DFT results

Calculations on MgIrGe2 (Cmcm) with r²SCAN yield a real part of the relative permittivity at 633 nm of 5.4 and a dielectric loss factor ε″ at 633 nm wavelength of 19. With r²SCAN, we obtain for tetragonal PdAl₄Si (I4₁/amd) a real part of the relative permittivity at 633 nm of 12 and a dielectric loss factor ε″ at 633 nm wavelength of 35. With r²SCAN, we obtain for cubic CaBe₁₃ (Fm-3c) a real part of the relative permittivity at 633 nm of -0.08 and a dielectric loss factor ε″ at 633 nm wavelength of 22. With r²SCAN, we obtain for monoclinic Mg₆GaAl₂ (C2/c) a real part of the relative permittivity at 633 nm of -33 and a dielectric loss factor ε″ at 633 nm wavelength of 21. Calculations on monoclinic Sr₂Ir₂Al (C2/c) with r²SCAN yield a real part of the relative permittivity at 633 nm of 2.6 and a dielectric loss factor ε″ at 633 nm wavelength of 15. With r²SCAN, we obtain for YCo2Zn5 (Immm) a real part of the relative permittivity at 633 nm of -15 and a dielectric loss factor ε″ at 633 nm wavelength of 25. Calculations on tetragonal Sr₅Zn₄Al (P4/mmm) with r²SCAN yield a real part of the relative permittivity at 633 nm of -6.9 and a dielectric loss factor ε″ at 633 nm wavelength of 13. Calculations on tetragonal HfTa₅Mo₄ (P4/mmm) with r²SCAN yield a real part of the relative permittivity at 633 nm of 0.31 and a dielectric loss factor ε″ at 633 nm wavelength of 19. With r²SCAN, we obtain for monoclinic Hf₂Pd₂Ga₃ (C2/m) a real part of the relative permittivity at 633 nm of 2.6 and a dielectric loss factor ε″ at 633 nm wavelength of 27. With r²SCAN, we obtain for La2AlSn (Amm2) a real part of the relative permittivity at 633 nm of 8.0 and a dielectric loss factor ε″ at 633 nm wavelength of 16. Calculations on Pd2Te3 (R-3m) with r2SCAN+rVV10 yield a real part of the relative permittivity at 633 nm of -23 and a dielectric loss factor ε″ at 633 nm wavelength of 16. Calculations on tetragonal Rb₂AgCuBr₄Cl₂ (I4/mmm) with r2SCAN+U+rVV10 yield a real part of the relative permittivity at 633 nm of 0.33 and a dielectric loss factor ε″ at 633 nm wavelength of 1.9.